Calculated properties

Ta (space group Im-3m), under a constant hydrostatic pressure of 8 GPa, in tension along [111], other stresses relaxed, stress and strain counted from the hydrostatic state by r2SCAN meta-GGA → transverse strain ε⊥ orthogonal to [1-10] and the load under an applied tensile strain of 1% -0.3 %, transverse strain ε⊥ orthogonal to [1-10] and the load under an applied tensile strain of 2.5% -0.8 %, transverse strain ε⊥ orthogonal to [1-10] and the load under an applied tensile strain of 5% -1.6 %, transverse strain ε⊥ orthogonal to [1-10] and the load under an applied tensile strain of 7.5% -2.4 %, transverse strain ε⊥ orthogonal to [1-10] and the load under an applied tensile strain of 8.8% -3.0 %, transverse strain ε⊥ orthogonal to [1-10] and the load under an applied tensile strain of 10% -3.5 %
gallium nitride (GaN) (space group P6_3mc, #186), periodically ordered alloy containing 1 Be_Ga per 8 Ga lattice sites, wurtzite structure, neutral Ga7BeN8 cell of symmetry P3m1, in tension along [0001], other stresses relaxed by r2SCAN meta-GGA → transverse strain ε⊥ orthogonal to [2-1-10] and the load under an applied tensile strain of 1% -0.2 %, transverse strain ε⊥ orthogonal to [2-1-10] and the load under an applied tensile strain of 2.5% -0.5 %, transverse strain ε⊥ orthogonal to [2-1-10] and the load under an applied tensile strain of 5% -0.9 %, transverse strain ε⊥ orthogonal to [2-1-10] and the load under an applied tensile strain of 7.5% -1.3 %, transverse strain ε⊥ orthogonal to [2-1-10] and the load under an applied tensile strain of 8.8% -1.4 %, transverse strain ε⊥ orthogonal to [2-1-10] and the load under an applied tensile strain of 9.4% -1.5 %
monoclinic gallium oxide (Ga2O3) (space group C2/m, #12), β-gallia-type structure, axes b < c < a, β = 104°, in compression along [010], other stresses relaxed by r2SCAN meta-GGA (remark: past the first instability in r2SCAN) → transverse strain along [100] at 24% compressive strain 10.8 %, transverse strain along [100] at 26% compressive strain 11.5 %, transverse strain along [100] at 28% compressive strain 11.9 %, transverse strain along [100] at 30% compressive strain 12.8 %
Al (space group Fm-3m), in tension along [211], other stresses relaxed by r2SCAN meta-GGA → transverse strain ε⊥ orthogonal to [01-1] and the load under an applied tensile strain of 1% -0.3 %, transverse strain ε⊥ orthogonal to [01-1] and the load under an applied tensile strain of 2.5% -0.7 %, transverse strain ε⊥ orthogonal to [01-1] and the load under an applied tensile strain of 5% -1.3 %, transverse strain ε⊥ orthogonal to [01-1] and the load under an applied tensile strain of 7.5% -2.0 %, transverse strain ε⊥ orthogonal to [01-1] and the load under an applied tensile strain of 10% -2.7 %, transverse strain ε⊥ orthogonal to [01-1] and the load under an applied tensile strain of 12.5% -3.5 %
cubic cobalt disilicide (CoSi2) (space group Fm-3m, #225), fluorite-type structure, in compression along [110], other stresses relaxed by r2SCAN meta-GGA (remark: past the first instability in r2SCAN) → lateral strain normal to both the load axis and [001] at 14% axial compression 3.3 %, lateral strain normal to both the load axis and [001] at 16% axial compression 4.0 %, lateral strain normal to both the load axis and [001] at 18% axial compression 4.9 %, lateral strain normal to both the load axis and [001] at 20% axial compression 5.7 %, lateral strain normal to both the load axis and [001] at 21% axial compression 6.5 %, lateral strain normal to both the load axis and [001] at 22% axial compression 7.6 %
Si (space group Fd-3m), in tension along [110], other stresses relaxed by r2SCAN meta-GGA → transverse strain along [001] at 15% tensile strain -6.2 %, transverse strain along [001] at 17.5% tensile strain -7.6 %, transverse strain along [001] at 20% tensile strain -9.4 %, transverse strain along [001] at 22.5% tensile strain -11.4 %, transverse strain along [001] at 25% tensile strain -13.5 %, transverse strain along [001] at 27.5% tensile strain -15.9 %
AlN (space group P63mc), ordered alloy with C on 1 of 8 N sites, wurtzite structure, neutral Al8N7C cell of symmetry Cm, in tension along [0001], other stresses relaxed by r2SCAN meta-GGA (remark: the cell distorts with no load, and only one orientation of that was followed; past the peak, where the crystal may have given way) → transverse strain along [11-20] at 3.4% tensile strain -1.6 %
Ir (space group Fm-3m), under a constant hydrostatic tension of 2 GPa, in tension along [100], other stresses relaxed, stress and strain counted from the hydrostatic state by r2SCAN meta-GGA (remark: past the first instability in r2SCAN) → transverse strain along [010] at 27.5% tensile strain -5.4 %, transverse strain along [010] at 30% tensile strain -5.8 %
cubic indium phosphide (InP) (space group F-43m, #216), in tension along [100], other stresses relaxed by r2SCAN meta-GGA → transverse strain ε⊥ orthogonal to [010] and the load under an applied tensile strain of 15% -4.2 %, transverse strain ε⊥ orthogonal to [010] and the load under an applied tensile strain of 17.5% -4.7 %, transverse strain ε⊥ orthogonal to [010] and the load under an applied tensile strain of 20% -5.1 %, transverse strain ε⊥ orthogonal to [010] and the load under an applied tensile strain of 22.5% -5.5 %, transverse strain ε⊥ orthogonal to [010] and the load under an applied tensile strain of 25% -5.8 %, transverse strain ε⊥ orthogonal to [010] and the load under an applied tensile strain of 27.5% -6.1 %
trigonal silica (SiO2) (space group P3_121, #152), α-quartz structure, in tension along [2-1-10], other stresses relaxed by r2SCAN meta-GGA (remark: past the peak, where the crystal may have given way; past the first instability in r2SCAN) → transverse strain ε⊥ orthogonal to [01-10] and the load under an applied tensile strain of 36.9% -11.4 %
tetragonal tungsten disilicide (WSi2) (space group I4/mmm, #139), C11b structure, under a constant hydrostatic tension of 2 GPa, in tension along [001], other stresses relaxed, stress and strain counted from the hydrostatic state by r2SCAN meta-GGA → transverse strain along [100] at 1% tensile strain -0.2 %, transverse strain along [100] at 2.5% tensile strain -0.4 %, transverse strain along [100] at 5% tensile strain -0.8 %, transverse strain along [100] at 7.5% tensile strain -1.2 %
cubic gallium arsenide (GaAs) (space group F-43m, #216), under a constant hydrostatic pressure of 4 GPa, in tension along [100], other stresses relaxed, stress and strain counted from the hydrostatic state by r2SCAN meta-GGA → transverse strain along [010] at 1% tensile strain -0.3 %, transverse strain along [010] at 2.5% tensile strain -0.8 %, transverse strain along [010] at 5% tensile strain -1.5 %, transverse strain along [010] at 7.5% tensile strain -2.2 %, transverse strain along [010] at 10% tensile strain -2.8 %, transverse strain along [010] at 12.5% tensile strain -3.3 %
tetragonal molybdenum disilicide (MoSi2) (space group I4/mmm, #139), C11b structure, in tension along [001], other stresses relaxed by r2SCAN meta-GGA → transverse strain along [100] at 1% tensile strain -0.2 %, transverse strain along [100] at 2.5% tensile strain -0.4 %, transverse strain along [100] at 5% tensile strain -0.8 %, transverse strain along [100] at 7.5% tensile strain -1.2 %